Computed values

formula & symmetry & system & functional & remark & electron affinity χ [eV] \\
\hline
Ba2CaTeO6 & - & (110) film, about 12 Å thick & r2SCAN meta-GGA & - & 2.55 \\
YBiV₂O₈(1 0 0) surface & I-4m2 & 3.6-Å-thick slab & LDA+U & - & 3.83 \\
Mg2SeTe & P4/mmm & (110) surface, 11.4 Å film & r2SCAN meta-GGA & - & 3.73 \\
SrAlSiH(11-20) surface & P3m1 & 4.2-Å-thick slab & DFT (PBEsol) & - & 3.32 \\
MgCdZn₃Te₅(0 1 0) surface & Cm & 6.6-Å-thick slab & HISS+SOC & doubtful: the step to a band edge, which was taken from another method's bands, may not hold here & 3.31 \\
LuAgTe₂(1 0 0) surface & P-42₁m & 6.9-Å-thick slab & HSE06 hybrid DFT & - & 3.80 \\
Th₂NBiO(1 0 0) surface & I-4m2 & 4.1-Å-thick slab & DFT (PBEsol) & - & 2.28 \\
Nb₃TeCl₇ & - & neutral Cl vacancy defect (Vac_{Cl}) (site 2 of 3) in a sheet, 33-atom host supercell & r2SCAN meta-GGA & doubtful & 4.80 \\